Calculated properties

formula  space group  system  functional  remark  substitution energy [eV]
Sr3Cu2O5  Immm  N on the O site (site 2 of 3), 1 out of 25  HSE06  doubtful: it includes the strain energy of another functional's geometry  4.7
Cu3Au-type MnNi3  -  Li on the Ni site, 1 out of 24  r2SCAN  -  0.8